Simulation summary

Calculations on the recoil ejection of Cl from the surface of OH-bearing amorphous SiO2 in reconstructed form, with HCl added at 2.8 per nm² (kick along the outward normal to the Cl atom, which has no covalent bonds to the surface and lies 0.25 Å below the highest atom, 1.45 nm² cell at 0 K) with r2SCAN molecular dynamics (remark: not checked against measurements; may be off, as the trajectory didn't conserve energy well; a learned potential made the glass) yield an estimated outward kinetic energy of the ejected HCl after a recoil of 1.915 eV of 0.03 eV.